Simulation summary

Within rev-vdW-DF2//r2SCAN+rVV10, the ligand transfer F* + CH3COCl → Cl* + CH3COF, which hands Cl to a top Ga atom (originally bonded to 3 F and 2 O) on surface-fluorinated β-Ga2O3(010), 11.6 F nm⁻² (surface unit cell of 1.37 nm²) (remark: not checked against measurements; the ligand ends on another atom; the surface is metastable, as it has a lower form) is found to have a ΔE_rxn (separated reactants → separated products) of -0.44 eV.
A Zn atom (bonded to 5 O at 1.91 to 2.19 Å) in non-crystalline In–Ga–Zn oxide with [In]:[Ga]:[Zn] = 1:1:4 (non-defective cell, melt-quench realization 6) was studied in r2SCAN (remark: such values missed their lab check; a learned potential made the glass; the sign means little, as η is near 1), where its zinc-67 quadrupolar coupling C_Q equals 22.1 MHz and its EFG tensor asymmetry equals 0.92.